| Compound | Case | Method | Ge–C interatomic distance (central atom to ligand) [Å] | Ge-N internuclear distance [Å] | Smallest carbon–germanium–carbon angle [deg] | Largest C–Ge–C bond angle [deg] | Minimum C-Ge-N angle [deg] | ∠(C–Ge–N)_max [deg] |
|---|---|---|---|---|---|---|---|---|
| gaseous GeMe3(NiPr2) | name: (diisopropylamino)trimethylgermane | ωB97X-D3(BJ) | 1.954 | 1.846 | 108 | 109 | 107 | 113 |